Calculated properties

Formula & Symmetry & Method & Theoretical bandgap [eV] \\
\hline
Zn4CdTe5 & #156 & DD-RSH-CAM with spin-orbit coupling & 1.99 \\
Th2SnN2 & I4/mmm & hybrid DFT (HSE06) & 0.00 \\